| Compound | Symmetry | Functional | Electronic density of states at the Fermi level N(EF) [per eV per atom] |
|---|---|---|---|
| tetragonal Ca2Au4ZnSn3 | P-4m2 | r2SCAN meta-GGA | 0.39 |